Simulation summary

We ran r2SCAN+rVV10 on ordered Hf0.5Zr0.5Bi2 (P2/m, no. 10) and found that its states at the Fermi level per eV per atom of its element (Hf 5d) is 0.53, its states at the Fermi level per eV per atom of its element (Zr 4d) is 0.57, its states at the Fermi level per eV per atom of its element (Bi 6s) is 0.013 and its states at the Fermi level per eV per atom of its element (Bi 6p) is 0.23.
We ran DFT (r2SCAN) on SrAu2In (R-3m, no. 166) and found that its reflectance (450 nm) is 33 %, its reflectance (550 nm) is 64 %, its reflectance (633 nm) is 69 % and its reflectance (650 nm) is 70 %.
We ran r2SCAN+U on Ba3Cr2NpO9 (P-3m1, no. 164) and found that its mean Bader charge (Ba) is 1.58 e, its mean Bader charge (Cr) is 1.87 e, its mean Bader charge (Np) is 2.73 e and its mean Bader charge (O) is -1.25 e.
We ran DFT (r2SCAN) on Ti2P (I4/mmm) and found that its field gradient Vzz (P) is -0.48 ×10²¹ V/m² and its field gradient's asymmetry (P) is 0.00.
When Ce5YP6 (C2/m) is calculated with DFT (r2SCAN), the net magnetic moment is 0.4 μB/atom.
When Cu2MnGeS4 (I-42m, no. 121) is calculated with DFT (r2SCAN), the mean electron effective mass is 0.51 m_e.
When RbGeBr3 (R3m) is calculated with r2SCAN+rVV10, the quadrupole coupling size (Ge) is 11.7 MHz, the highest NQR line (Ge) is 1.95 MHz, the field gradient Vzz (Br) is 28.3 ×10²¹ V/m², the field gradient's asymmetry (Br) is 0.00, the quadrupole coupling size (Br) is 211 MHz and the highest NQR line (Br) is 106 MHz.
We ran DFT (r2SCAN) on ordered Cs1.5Na0.5HgF4 (P-3m1, no. 164) and found that its electron density of states mass is 0.74 m_e, its effective density of conduction states at 300 K is 1.6e+19 per cm³, its distance to the next conduction band is 1.07 eV, its hole mass is 11 m_e, its hole density of states mass is 14 m_e and its effective density of valence states at 300 K is 1.4e+21 per cm³.
We ran DFT (r2SCAN) on WRu2Pt (P4/mmm, no. 123) and found that its unscreened plasma energy of free electrons is 5.66 eV, its least unscreened plasma energy over polarisations is 5.29 eV, its plasmonic quality −ε1/ε2 at 633 nm is 0.11, its sunlight absorbed by an opaque piece is 32 %, its daylight through a 10 nm film is 8 % and its width of hyperbolic range is 0.00 eV.
We ran hybrid DFT (HSE06) on LaAu3Te3 (R-3, no. 148) and found that its calculated band gap is 0.2 eV.
When MgZr4In (Cmmm, no. 65) is calculated with DFT (r2SCAN), the electrons per atom (filled shells, Zr 4d) is 3.1, the band centre from the Fermi level (filled shells, Zr 4d) is -1.39 eV, the electrons per atom (filled shells, In 5s) is 1.3, the band centre from the Fermi level (filled shells, In 5s) is -5.94 eV, the electrons per atom (filled shells, In 5p) is 2.9 and the band centre from the Fermi level (filled shells, In 5p) is -2.14 eV.
We ran DFT (r2SCAN) on La2Ag5Zn3 (Ibam, no. 72) and found that its plasma frequency is 3.09 eV, its rms Fermi velocity is 3.85 ×10⁵ m/s, its resistivity times mean free path is 21.4 ×10⁻¹⁶ Ω m², its lowest plasma frequency is 2.81 eV, its highest plasma frequency is 3.33 eV and its resistivity times mean free path along best axis is 19.6 ×10⁻¹⁶ Ω m².
We ran DFT (r2SCAN) on YIn2Sn (I-4m2, no. 119) and found that its reflectance (450 nm) is 71 %, its reflectance (550 nm) is 72 %, its reflectance (633 nm) is 69 % and its reflectance (650 nm) is 67 %.
When VBO4 (I-4, no. 82) is calculated with DFT (r2SCAN), the quadrupole coupling size (B) is 0.034 MHz, the highest NQR line (B) is 0.017 MHz, the field gradient Vzz (O) is 6.83 ×10²¹ V/m², the field gradient's asymmetry (O) is 0.23, the quadrupole coupling size (O) is 4.23 MHz and the highest NQR line (O) is 1.25 MHz.
When Tl3InNp2S6 (C2/m, no. 12) is calculated with r2SCAN+rVV10, the calculated band gap is 0.0 eV.
When ordered Ba0.5Ca0.5InI3 (R3, no. 146) is calculated with r2SCAN+rVV10, the field gradient Vzz (Ba) is 3.53 ×10²¹ V/m², the field gradient's asymmetry (Ba) is 0.00, the quadrupole coupling size (Ba) is 20.2 MHz, the highest NQR line (Ba) is 10.1 MHz, the field gradient Vzz (Ca) is 0.162 ×10²¹ V/m² and the field gradient's asymmetry (Ca) is 0.00.
We ran DFT (r2SCAN) on Ca4Ga3Al (Pmm2) and found that its calculated band gap is 0.0 eV.
We ran r2SCAN+SOC on K2Al2Sb3 (P21/c) and found that its valence spin splitting is 0.00 meV, its valence spin splitting coefficient α is 0.00 eV Å, its conduction spin splitting is 0.00 meV and its conduction spin splitting coefficient α is 0.00 eV Å.
We ran r2SCAN+rVV10 on LaY2ScTe4 (P2/m, no. 10) and found that its electrons per atom (filled shells, La 5d) is 2.4, its electrons per atom (filled shells, La 4f) is 0.2, its band centre from the Fermi level (filled shells, La 4f) is -2.04 eV, its electrons per atom (filled shells, Y 4d) is 2.2, its electrons per atom (filled shells, Sc 3d) is 2.0 and its band centre from the Fermi level (filled shells, Sc 3d) is -2.39 eV.
When SiH2Cl6 (C2/c, no. 15) is calculated with r2SCAN+rVV10 shifted to the HSE06 gap, the onset of direct absorption at 1 per μm is 7.23 eV, the calculated onset above band gap is 0.20 eV, the onset of direct absorption at 10 per μm is 7.63 eV, the direct absorption at 589 nm is 0.00 per μm and the efficiency of an ideal solar cell 0.5 μm thick by direct absorption is 0.0 %.
We ran DFT (r2SCAN) on ZrPd4Zn5 (P4/mmm, no. 123) and found that its nearest neighbours (Pd–Zn) is 2.61 Å and its nearest neighbours (Zr–Zn) is 2.89 Å.
When Hf2GaN (R3m) is calculated with DFT (r2SCAN), the resistivity times mean free path along worst axis is 24.3 ×10⁻¹⁶ Ω m².
When SrAg4In8 (I4/mmm, no. 139) is calculated with DFT (r2SCAN), the permittivity at 633 nm (ε1) is -23 and the permittivity at 633 nm (ε2) is 24.
When Rb2NiMnSe4 (Fddd) is calculated with r2SCAN+rVV10, the states at the Fermi level per eV per atom of its element (Ni 3d) is 0.50, the states at the Fermi level per eV per atom of its element (Mn 3d) is 0.51 and the states at the Fermi level per eV per atom of its element (Se 4p) is 0.47.
When BaPd4In6 (P-6m2) is calculated with DFT (r2SCAN), the resistivity times mean free path along worst axis is 25.0 ×10⁻¹⁶ Ω m².
We ran DFT (r2SCAN) on AgIn2Ga2 (P4/mbm, no. 127) and found that its reflectance (450 nm) is 84 %, its reflectance (550 nm) is 84 %, its reflectance (633 nm) is 84 % and its reflectance (650 nm) is 84 %.
When MoO2Br2 (Pmm2, no. 25) is calculated with r2SCAN+rVV10, the electrons per atom (filled shells, Mo 4d) is 3.6, the band centre from the valence band top (filled shells, Mo 4d) is -4.67 eV, the electrons per atom (filled shells, O 2p) is 4.6, the band centre from the valence band top (filled shells, O 2p) is -4.12 eV, the electrons per atom (filled shells, Br 4p) is 5.2 and the band centre from the valence band top (filled shells, Br 4p) is -1.47 eV.
When YNi2Al (Pmmn, no. 59) is calculated with DFT (r2SCAN), the reflectance (450 nm) is 52 %, the reflectance (550 nm) is 58 %, the reflectance (633 nm) is 63 % and the reflectance (650 nm) is 63 %.
When Fe2Pd6Au (C2/m) is calculated with DFT (r2SCAN) (remark: metallic, and in good metals electrons carry most of the heat), the bulk over shear modulus is 3.31, the longitudinal sound speed is 4.60 km/s, the transverse sound speed is 2.13 km/s, the mean sound speed is 2.40 km/s, the Debye temperature is 292 K and the minimum lattice thermal conductivity is 0.82 W/(m K).
We ran GW (G0W0 from r2SCAN) on CaIr2P2 (P3221, no. 154) and found that its calculated least direct gap is 0.57 eV, its quasiparticle weight at valence top is 0.76 and its quasiparticle weight at conduction bottom is 0.75.
When RbLiCeBr6 (P-31c, no. 163) is calculated with r2SCAN+rVV10 shifted to the HSE06 gap, the calculated onset above band gap is 0.14 eV, the onset of direct absorption at 10 per μm is 2.87 eV, the direct absorption at 589 nm is 0.00 per μm and the efficiency of an ideal solar cell 0.5 μm thick by direct absorption is 6.9 %.
We ran DFT (r2SCAN) on Sc3Hf5 (Pmm2, no. 25) and found that its calculated band gap with spin-orbit coupling is 0.00 eV.